Computed values

A (010) slab of magnesium cadmium sulfide MgCd2S3 in Cmc2_1 was studied in r2SCAN meta-GGA, where its surface energy equals 0.49 J/m2. Within r2SCAN meta-GGA, AgZn2AlO4 in Pmn21 is found to have a volume of 12.2 Å³/atom. Within r2SCAN meta-GGA, the Ba-Cu-Sn compound Ba2CuSn3 in Fmmm is found to have a density of 5.86 g/cm³, an energy above competing phases of 4 meV/atom, a cohesive energy of 3.58 eV/atom and a states at Fermi level of 0.20 per eV per atom. Within r2SCAN meta-GGA, the Pd-In-Al compound Pd5InAl2 in Cmmm is found to have a bulk modulus of 160 GPa. Within HSE06 without dispersion (on r2SCAN+rVV10's structures), distorted 1T-niobium ditelluride (scheme: MBD-FI, parts: layers) is found to have an exfoliation energy in HSE06 without a dispersion term of 5.9 meV/Å². Within r2SCAN meta-GGA, the Zr-Mn compound ZrMn2 in R-3m is found to have a volume of 16.6 Å³/atom. the Na-Hg-In compound NaHg2In2 in I4/mmm was studied in r2SCAN+rVV10, where its magnetic moment equals 0.00 μB/atom. Within r2SCAN, against HSE06's band edges, interstitial F in BaSrO2 in R-3m is found to have a defect's acceptor level, above the valence-band top of 1.22 eV and a defect's deepest level, from the nearer band edge of 1.22 eV. Within r2SCAN meta-GGA, a (131) slab of lanthanum thallium nitride La2TlN in Cmcm is found to have a work function of 2.67 eV. Ta16C8SbAs7 in P-6m2 was studied in r2SCAN meta-GGA, where its volume equals 14.4 Å³/atom. Within r2SCAN+rVV10, LiFePO4 in Pnma is found to have a calculated band gap of 1.34 eV. AgAsO3 in P-1 was studied in r2SCAN meta-GGA, where its calculated least direct gap equals 0.82 eV. Li4CuAl3O8 in R-3m (species: O2) was studied in r2SCAN meta-GGA, where its energy to give off O2 equals 2.25 eV per molecule and its mass that the first step gives off as O2 equals 4.3 %. LaGaOSe2 in Pca21 was studied in r2SCAN meta-GGA, where its shear modulus equals 33 GPa and its Young's modulus equals 83 GPa. the rubidium strontium iodide Rb4SrI6 in R-3c was studied in r2SCAN+rVV10, where its formation energy equals -1.78 eV/atom. Bi4GeSe4 in P-3m1 was studied in r2SCAN+rVV10, where its density equals 7.84 g/cm³, its energy above competing phases equals 62 meV/atom, its cohesive energy equals 3.05 eV/atom and its states at Fermi level equals 0.07 per eV per atom.